LaRh2NiGa4 (R-3m), neutral gallium antisite on the nickel site (GaNi), pure-element reservoirs, 32-atom supercell
functional: PET-OMat-S (machine-learned potential)
formation energy: 1.48 eV

Cd3B2O6 (P-1), neutral boron vacancy (VB) (site 1 of 2), pure-element reservoirs, 44-atom supercell
functional: PBEsol+D3
remark: doubtful: it includes the strain energy of another functional's geometry
formation energy: 8.91 eV

TaV2W3 (P4/mmm), neutral carbon interstitial (C_i), pure-element reservoirs, 24-atom supercell
functional: BEEF-vdW
formation energy: 0.00 eV

Cu8In3Sn (P3m1), neutral indium vacancy (VIn) (next to 12 Cu, 1 In and 3 Sn), pure-element reservoirs, 36-atom supercell
functional: r2SCAN meta-GGA
formation energy: 0.19 eV